First-principles data

Q: What does r2SCAN+rVV10 give for AlMe2(OiPr) adsorbed on bare Cu(111) (adsorbed as the whole molecule, 0.67 per square nanometre)?
A: The shortest bond from adsorbate Al to surface Cu is 2.65 Å, the shortest bond from adsorbate O to surface Cu is 2.01 Å, the maximum adsorption-induced Al–O bond length change is 0.101 Å, the maximum adsorption-induced Al–C bond length change is 0.034 Å and the maximum adsorption-induced C–O bond length change is 0.019 Å.